Crystal	Symmetry	Method	Result
ZnBeO2	Pna21	r²SCAN+rVV10	mass per unit volume 4.92 g/cm³; E_hull (compound itself excluded from the hull) 22 meV/atom; atomisation energy per atom 5.12 eV/atom
Sr6Ge5N2	Pmmn	r2SCAN	calculated E_gap 0.00 eV